First-principles data

With HSE06-D3(BJ)//r2SCAN+rVV10, we obtain for the reaction As2(g) → As2* (adsorption of a growth species) on clean InAs (110) facet (1.57 nm² cell) (remark: not checked against measurements; includes a rearrangement of the surface) an adsorption energy E_ads (negative if bound) of -1.64 eV.
With BEEF-vdW on rescaled rev-vdW-DF2 geometries, we obtain for S adsorbed on Ru(10-11) (1.5 S atoms/nm², most stable site) (remark: the same calculation in rev-vdW-DF2 missed its lab check on pure metals) a sulfur chemisorption energy (gas reference: H2S minus H2, exothermic negative) of -2.83 eV.
With HSE06-D3(BJ)//r2SCAN+rVV10, we obtain for the reaction As4(g) → As4* (adsorption of a growth species) on clean Si(111)-2×2 with adatoms (1.54 nm² cell) (remark: not checked against measurements; includes a rearrangement of the surface) an adsorption energy E_ads (negative if bound) of -1.87 eV.
Calculations on the reaction GaH(g) → GaH* (adsorption of a growth species) on clean InN(0001)-2×2 with In adatoms (1.30 nm² cell) with RPBE//r2SCAN+rVV10 (remark: not checked against measurements; its electronic state is in doubt) yield an adsorption energy E_ads (negative if bound) of -1.99 eV.
Calculations on one CH4 molecule on free-standing monolayer h-BN with a 13-atom hole (the three rings about one B) whose 9 rim atoms each carry one H with RPBE-D3(0) on r2SCAN+rVV10 geometries (remark: r2SCAN+rVV10 missed its lab check on the few such cases measured) yield an adsorption energy (in its physisorption well on the way out, negative if bound) of -0.224 eV and an adsorption energy (in its physisorption well on the way in, negative if bound) of -0.221 eV.
With RPBE-D3(0) on r2SCAN+rVV10 geometries, we obtain for one Ar atom on free-standing monolayer 1H-WS2 with a vacancy of one W and three of its S neighbours (cut from the upper face) (remark: r2SCAN+rVV10 missed its lab check on the few such cases measured; the defect has reconstructed, with an atom moved to another site) a physisorption energy on the upper side, negative if bound of -0.148 eV and an energy change from the free gas to the well inside the opening of -0.144 eV.
Calculations on P adsorbed on Al/Ru-terminated RuAl(110) (1.3 P atoms/nm², most stable site) with r2SCAN+rVV10 on rescaled rev-vdW-DF2 geometries (remark: the same calculation in rev-vdW-DF2 missed its lab check on pure metals; the slab may have a lower magnetic state) yield an adsorption energy for PH3(g) + * → P* + 3/2 H2(g) (negative if exothermic) of -2.17 eV.
With RPBE-D3(0) on r2SCAN+rVV10 geometries, we obtain for a single helium atom on a suspended single-layer 1H-WSe2 membrane with one selenium atom missing from its upper side (remark: r2SCAN+rVV10 missed its lab check on the few such cases measured) a physisorption energy on the upper side, negative if bound of -0.044 eV.